| crystal | symmetry | system | method | ΔV/V [%] |
|---|---|---|---|---|
| CuGe4Se3Te2 | I4mm, tetragonal | 4 GPa | DFT-r2SCAN | -6.994 |